Simulation summary

PBE+D3(BJ) predicts that CuGaSeTe in P6̄m2, no. 187 has a formation energy of -0.14 eV per atom.